Crystal  Space group  System  Method  Remark  Result
TaNi<sub>4</sub>Cu  F-43m  neutral carbon interstitial, 24-atom cell, from the pure elements  DFT-HSE06  doubtful: it includes the strain energy of another functional's geometry  defect formation energy 2.11 eV
(101)-oriented Ta<sub>4</sub>CoP surface  P4/mcc  3.8 Å film  DFT-HSE06  -  work function 4.10 eV